Crystal, Space group, System, Theory, Remark, Result
Pd₂BiTe₃, P-3m1, "molybdenum at the bismuth position, 1-in-6 replacement", PBEsol+DMFT, -, largest lasting moment of a d shell in the paramagnet 1.484 μB; largest instantaneous moment of a d shell 2.282 μB
Sc₂Ni₆B(111), Fm-3m, 8.6 Å thick film, HSE06, doubtful: it includes the strain energy of another functional's geometry, surface energy 1.7 J/m²
Y₃Ni₂Si₂(010), Immm, 6.1 Å thick film, LDA, -, calculated band gap 0.0 eV
ordered Al₂Ge₀.₅Si₀.₅O₅, Amm2, "neutral oxygen monovacancy (site 2 of 6), vs. pure elements, 48 atoms/cell", MACE-MPA-0+D3(BJ) (machine-learned potential), -, formation energy 7.7 eV
CeLuGa₂O₆, R32, -, SevenNet-l3i5 (machine-learned potential), -, highest zone-centre vibration of the computed cell 674.5 cm⁻¹
ordered Sr₀.₅Ca₀.₅Si₂(100), I-4m2, 10.8 Å thick film, v2-sregTM, doubtful, density of states within about 0.2 eV of the Fermi level 0.388 states/eV per atom
Mg3YLu2Ir2Au, Amm2, -, optB88-vdW, -, density of states within about 0.4 eV of the Fermi level 0.582 states/eV per atom
Sr3In4Al2, C2/m, -, GGA-PBEsol, -, bulk modulus 39 GPa
Bi₂Se₂Te, R3m, "2D form, 1L", r2SCAN+D3(BJ), doubtful, ionization potential 5.6 eV
Ag₄Al₃, C2/m, -, HSE06, doubtful: it includes the strain energy of another functional's geometry, formation energy 0.0 eV per atom
Sc6Sb2P, P-62m, "neutral Sc interstitial, 27-atom cell", vdW-DF3-opt1, -, density of states within about 0.4 eV of the Fermi level 1.003 states/eV per atom
Ga₆N₃P₂As, Pm, "boron at the gallium position (site 4 of 6), 1-in-12 replacement", HSE06, -, density of states within about 0.4 eV of the Fermi level 0.016 states/eV per atom